Computed values

Y<sub>2</sub>Hf<sub>3</sub> (#57) by r2SCAN → volumetric mass density 8.79 g/cc, ΔE vs. competing phases 39 meV per atom, cohesive energy E<sub>c</sub> 5.43 eV atom⁻¹, total DOS at the Fermi energy 0.73 per eV per atom